DFT results

Formula	Space group	Case	Functional	Average outward relaxation of the first-neighbor shell around the defect [Å]	Largest displacement of a host atom [Å]
Ba₂AuGa₃Ge₄	No. 115	neutral Au on the Ga site (5-fold site), 40-atom cell	r2SCAN meta-GGA	0.002	0.058